WC predicts that GeO$_{8}$Si$_{3}$ in P312 (remark: doubtful: it includes the strain energy of another functional's geometry) has an E$_{form}$ of -2.35 eV atom⁻¹.
HSE06@PBE predicts that In2AlP2As in P3m1 has a computed minimum direct band gap of 1.366 eV.